First-principles data

[r²SCAN] SrB₂C₂ (No. 127), (201) surface: ionization potential = 3.57 eV
[r²SCAN] Sc₂Hf₃ZrC₃N₃ (No. 51), (001) surface, slab: large: adsorption energy of CO by r2SCAN = -0.71 eV